Computed values

Crystal & Space group & Theory & Average net Bader charge per Y atom [e] & Average net Bader charge per As atom [e] & Average net Bader charge per P atom [e] \\
\hline
Y$_{5}$As$_{4}$P & I4/m, no. 87 & r²SCAN & 1.84 & -1.82 & -1.89 \\